DFT results

Q: What does r2SCAN give for amorphous HfO2 with a crystalline HfTiN2 metal gate, with 7 O/nm² at the interface (remark: a learned potential made the glass; this method failed its lab check)?
A: The EWF is 4.915 eV.

Task: estimate the r2SCAN result for crystalline NbC on amorphous ZrO2 with 7 O/nm² between them (remark: a learned potential made the glass; this method failed its lab check).
Answer: EWF 4.048 eV

Q: What does r2SCAN give for amorphous HfO2 with a largely disordered WY metal gate, with 7 O/nm² at the interface (remark: a learned potential made the glass; this method failed its lab check)?
A: The EWF is 3.272 eV.

Q: What does r2SCAN give for largely disordered NiZr on amorphous Al2O3 (remark: a learned potential made the glass; this method failed its lab check)?
A: The EWF is 3.647 eV.

Task: estimate the r2SCAN result for crystalline TaN on amorphous ZrO2 with 4.5 O/nm² between them (remark: a learned potential made the glass; this method failed its lab check).
Answer: EWF 4.742 eV

Task: estimate the r2SCAN result for amorphous HfO2 with a Cu3Ga metal gate (remark: a learned potential made the glass; this method failed a lab check: effective work function on HfO₂).
Answer: EWF 4.014 eV

Task: estimate the r2SCAN result for amorphous HfO2 with a largely disordered Tl3Ni metal gate, with 2 O/nm² at the interface (remark: a learned potential made the glass; this method failed its lab check).
Answer: EWF 4.459 eV

Task: estimate the r2SCAN result for Mo on amorphous Al2O3 (remark: a learned potential made the glass; this method failed a lab check: effective work function on HfO₂).
Answer: EWF 3.969 eV

Task: estimate the r2SCAN result for Sr3Sn on amorphous SiO2 (remark: a learned potential made the glass).
Answer: EWF 2.781 eV and Φ_m of the separated electrode 2.534 eV

Q: What does r2SCAN give for Be3Sn on amorphous HfO2 (remark: a learned potential made the glass; this method failed a lab check: effective work function on HfO₂)?
A: The EWF is 3.458 eV.

Task: estimate the r2SCAN result for crystalline PdRu on amorphous Al2O3 with 4.5 O/nm² between them (remark: a learned potential made the glass; this method failed its lab check).
Answer: EWF 5.885 eV

Q: What does r2SCAN give for amorphous SiO2 with a W3Ni metal gate (remark: a learned potential made the glass)?
A: The EWF is 4.239 eV and the Φ_m of the separated electrode is 4.378 eV.

Q: What does r2SCAN give for amorphous SiO2 with a NbV metal gate (remark: a learned potential made the glass)?
A: The EWF is 3.907 eV and the Φ_m of the separated electrode is 3.866 eV.

Task: estimate the r2SCAN result for CdMo on amorphous ZrO2 (remark: a learned potential made the glass; this method failed a lab check: effective work function on HfO₂).
Answer: EWF 3.843 eV

Task: estimate the r2SCAN result for W3Ti on amorphous HfSiO4 (remark: a learned potential made the glass; this method failed a lab check: effective work function on HfO₂).
Answer: EWF 4.144 eV

Q: What does r2SCAN give for amorphous Al2O3 with an AlW metal gate (remark: a learned potential made the glass; this method failed a lab check: effective work function on HfO₂)?
A: The EWF is 3.725 eV.